With DFT-r2SCAN, we obtain for Al and As on each other's sites in SrAl2As2 [P63/mmc] (charge: 0) an E_f (close antisite pair) of 3.70 eV. With DFT-r2SCAN, we obtain for In and Rh on each other's sites in NdRhIn5 [P4/mmm] (charge: 0) an E_f (close antisite pair) of 2.50 eV. Calculations on Al and Ca on each other's sites in Ca8Al3 [P-1] (charge: 0) with DFT-r2SCAN yield an E_f (close antisite pair) of 1.50 eV. With r2SCAN+rVV10, we obtain for the Cu–Ga exchange defect in chalcopyrite copper gallium telluride (charge: 0) an E_f (close antisite pair) of 0.82 eV. Calculations on As and Cd on each other's sites in CdAs2 [I4122] (charge: 0) with r2SCAN+rVV10 yield an E_f (close antisite pair) of 2.37 eV. With DFT-r2SCAN, we obtain for Al and Ti on each other's sites in L12 TiAl3 [Pm-3m] (charge: 0) an E_f (close antisite pair) of 1.45 eV. With r2SCAN+rVV10, we obtain for the Pd–Se exchange defect in orthorhombic palladium diselenide (charge: 0) an E_f (close antisite pair) of 2.46 eV. Calculations on the Ga–Pd exchange defect in Pd3Ga7 [Im-3m] (charge: 0) with DFT-r2SCAN yield an E_f (close antisite pair) of 1.37 eV. Calculations on Gd and Ti on each other's sites in Gd2TiO5 [Pnma] (charge: 0) with DFT-r2SCAN yield an E_f (close antisite pair) of 2.97 eV. With DFT-r2SCAN, we obtain for the Al–Ti exchange defect in AlTi4N3 MAX phase (charge: 0) an E_f (close antisite pair) of 2.96 eV. With DFT-r2SCAN, we obtain for the B–P exchange defect in c-boron phosphide (charge: 0) an E_f (close antisite pair) of 2.58 eV. With DFT-r2SCAN, we obtain for Al and B on each other's sites in PKU-5 (Al4B6O15) (charge: 0) (remark: ends as another defect, in which an exchanged atom lies far from the site that it was given) an E_f (close antisite pair) of 2.99 eV. Calculations on Al and W on each other's sites in WAl12 [Im-3] (charge: 0) with DFT-r2SCAN yield an E_f (close antisite pair) of 1.82 eV. With r2SCAN+rVV10, we obtain for the Ag–Au exchange defect in tetragonal double perovskite Cs2AgAuCl6 (charge: 0) an E_f (close antisite pair) of 0.37 eV. With DFT-r2SCAN, we obtain for the Ag–Sr exchange defect in SrAg2V4O12 [P4/nbm] (charge: 0) an E_f (close antisite pair) of 1.09 eV. Calculations on the Gd–Ta exchange defect in GdTa3O9 [C2/m] (charge: 0) with DFT-r2SCAN yield an E_f (close antisite pair) of 3.45 eV. Calculations on S and Ta on each other's sites in Ta2S [Pbcm] (charge: 0) with DFT-r2SCAN (remark: ends as another defect, in which an exchanged atom lies far from the site that it was given) yield an E_f (close antisite pair) of 3.09 eV. Calculations on the Co–Fe exchange defect in Fe7Co2 [P-3m1] (charge: 0) with DFT-r2SCAN yield an E_f (close antisite pair) of -0.14 eV. With r2SCAN+rVV10, we obtain for the As–Sb exchange defect in SbAsO4 [P21/m] (charge: 0) an E_f (close antisite pair) of 1.65 eV. With DFT-r2SCAN, we obtain for Ge and Ir on each other's sites in YIrGe2 [Immm] (charge: 0) an E_f (close antisite pair) of 2.15 eV. Calculations on the Ga–Sr exchange defect in SrGa2O4 (strontium gallate) [P21/c] (charge: 0) with DFT-r2SCAN (remark: ends as another defect, in which an exchanged atom lies far from the site that it was given) yield an E_f (close antisite pair) of 3.82 eV. Calculations on Fe and Ir on each other's sites in CaFeIrSi2 [I-4m2] (charge: 0) with DFT-r2SCAN yield an E_f (close antisite pair) of 0.17 eV. Calculations on the Ag–Cd exchange defect in Ag4CdGe2S7 [Cc] (charge: 0) with DFT-r2SCAN yield an E_f (close antisite pair) of 0.01 eV. Calculations on the Ga–Ge exchange defect in SrGaGe [P63/mmc] (charge: 0) with DFT-r2SCAN yield an E_f (close antisite pair) of 0.22 eV. Calculations on the Cu–Sb exchange defect in Cu3SbSe3 [Pnma] (charge: 0) with DFT-r2SCAN (remark: ends as another defect, in which an exchanged atom lies far from the site that it was given) yield an E_f (close antisite pair) of 0.88 eV. Calculations on the Pd–Zn exchange defect in ScPdZn [Cmcm] (charge: 0) with DFT-r2SCAN yield an E_f (close antisite pair) of 0.74 eV. With r2SCAN+rVV10, we obtain for Ba and Mn on each other's sites in Ba2MnTe3 [Pnma] (charge: 0) (remark: ends as another defect, in which an exchanged atom lies far from the site that it was given) an E_f (close antisite pair) of 2.52 eV. Calculations on the Bi–Ga exchange defect in mullite-type Bi2Ga4O9 (charge: 0) with DFT-r2SCAN yield an E_f (close antisite pair) of 2.18 eV. With DFT-r2SCAN, we obtain for the Al–Cu exchange defect in L21 Cu2ZrAl (charge: 0) an E_f (close antisite pair) of 1.31 eV. With DFT-r2SCAN, we obtain for Al and Fe on each other's sites in Co2FeAl [Fm-3m] (charge: 0) an E_f (close antisite pair) of 0.34 eV. Calculations on the Cd–S exchange defect in cubic cadmium sulphide [F-43m] (charge: 0) with DFT-r2SCAN yield an E_f (close antisite pair) of 6.15 eV. With r2SCAN+rVV10, we obtain for the C–O exchange defect in C8H12O4 [P-1] (charge: 0) (remark: ends as another defect, in which an exchanged atom lies far from the site that it was given) an E_f (close antisite pair) of 0.94 eV.